Simulation summary

mercury(II) hydroxide nitrate (Hg(NO₃)(OH)) (No. 14), Li substituting for Hg / r2SCAN+rVV10 with HSE06 band edges / unpaired electron count at charge +1: 0.00 / unpaired electron count at charge 0: 1 / unpaired electron count at charge -1: 0.00
CdSnF6 (R-3), In on Cd's site / r2SCAN with HSE06 band edges (remark: further charges may be stable) / unpaired electron count at charge +1: 0.00 / unpaired electron count at charge 0: 1
strontium indate (SrIn₂O₄) (No. 62), Sr vacancy / r2SCAN with HSE06 band edges (remark: further charges may be stable) / unpaired electron count at charge +3: 1 / unpaired electron count at charge +2: 0.00 / unpaired electron count at charge 0: 0.00 / unpaired electron count at charge -1: 1 / unpaired electron count at charge -2: 0.00
lutetium titanium oxide (Lu₂Ti₄O₁₁) (No. 15), interstitial O / r2SCAN with HSE06 band edges (remark: further charges may be stable) / unpaired electron count at charge +4: 0.00 / unpaired electron count at charge +1: 1 / unpaired electron count at charge 0: 0.00 / unpaired electron count at charge -2: 0.00
Tm₃B₅O₁₂ (No. 53), C substituting for O, site 4g at 0.25 0.34 0.25 / r2SCAN with HSE06 band edges (remark: further charges may be stable) / unpaired electron count at charge +4: 0.00 / unpaired electron count at charge +2: 0.00 / unpaired electron count at charge +1: 1 / unpaired electron count at charge 0: 0.00 / unpaired electron count at charge -1: 1 / unpaired electron count at charge -2: 0.00
lanthanum zinc oxide (La₂Zn₂O₅) (No. 62), N substituting for O, site 4c at 0.4 0.25 0.88 / r2SCAN with HSE06 band edges (remark: further charges may be stable) / unpaired electron count at charge 0: 1 / unpaired electron count at charge -1: 0.00
strontium indium selenide (SrIn₂Se₄) (No. 70), Se vacancy, site 32h at 0.0 0.09 0.5 / r2SCAN+rVV10 with HSE06 band edges (remark: further charges may be stable) / unpaired electron count at charge +2: 0.00 / unpaired electron count at charge 0: 0.00 / unpaired electron count at charge -1: 1
cadmium zinc selenide (Cd₃ZnSe₄) (No. 215), antisite Se on the Cd sublattice / r2SCAN+rVV10 with HSE06 band edges (remark: further charges may be stable) / unpaired electron count at charge +2: 0.00 / unpaired electron count at charge +1: 1 / unpaired electron count at charge 0: 0.00 / unpaired electron count at charge -2: 0.00
zinc beryllium telluride (ZnBeTe₂) (No. 31), antisite Zn on the Te sublattice, site 2a at 0 0.1 0.38 / r2SCAN+rVV10 with HSE06 band edges / unpaired electron count at charge +2: 0.00 / unpaired electron count at charge +1: 1 / unpaired electron count at charge 0: 0.00 / unpaired electron count at charge -1: 1 / unpaired electron count at charge -2: 0.00
PtS2 (R-3m), Cr on Pt's site / r2SCAN+rVV10 with HSE06 band edges (remark: further charges may be stable) / unpaired electron count at charge +1: 1 / unpaired electron count at charge -1: 3
silver(I) fluorosulfate (AgSO₃F) (No. 4), F vacancy, site 2a at 0.24 0.76 0.62 / r2SCAN with HSE06 band edges / unpaired electron count at charge +1: 0.00 / unpaired electron count at charge 0: 1 / unpaired electron count at charge -1: 0.00
calcium metagermanate (CaGeO₃) (No. 88), interstitial O / r2SCAN with HSE06 band edges / unpaired electron count at charge +2: 0.00 / unpaired electron count at charge +1: 1 / unpaired electron count at charge 0: 0.00 / unpaired electron count at charge -2: 0.00
gallium aluminum nitride (GaAlN₂) (No. 26), Mg substituting for Ga / r2SCAN with HSE06 band edges (remark: further charges may be stable) / unpaired electron count at charge 0: 1 / unpaired electron count at charge -1: 0.00
SnCdCu₂Se₂S₂ (No. 42), N substituting for Se / r2SCAN with HSE06 band edges / unpaired electron count at charge 0: 1 / unpaired electron count at charge -1: 0.00
natrotantite (Ta₄Na₂O₁₁), Ti substituting for Ta, site 18e at 0.36 0 0.25 / r2SCAN with HSE06 band edges / unpaired electron count at charge +2: 1 / unpaired electron count at charge +1: 0.00 / unpaired electron count at charge -1: 0.00 / unpaired electron count at charge -2: 1
α-bismuth(III) telluride, interstitial Te / r2SCAN+rVV10 with HSE06 band edges / unpaired electron count at charge +4: 0.00 / unpaired electron count at charge +2: 0.00 / unpaired electron count at charge +1: 1 / unpaired electron count at charge 0: 0.00